Calculated properties

compound & method & remark & log10(k$_{des}$/s⁻¹) at 200 °C & log10(k$_{des}$/s⁻¹) at 300 °C & log10(k$_{des}$/s⁻¹) at 400 °C \\
\hline
CH$_3$F/Mo(111) & detailed balance with unit sticking on r²SCAN+rVV10//rev-vdW-DF2 & the same calculation in rev-vdW-DF2 missed its lab check on binding energies & 9.5 & 10.2 & 10.7 \\